gaseous dichlorobis(cyclopentadienyl)titanium (TiCp2Cl2), Ti atom (bonded to 2 Cl and 10 C), isolated molecule
functional: r2SCAN+rVV10
Ti-Cl bond distance: 2.32 Å
minimum bond distance r_min(Ti–C): 2.37 Å
Ti-C bond length (max): 2.42 Å